Compound & Symmetry & Functional & U spin moment magnitude (with SOC) [μB] & Mn spin moment magnitude (with SOC) [μB] \\
\hline
UMn$_2$Si$_2$ & I4/mmm & r2SCAN & 2.07 & 3.18 \\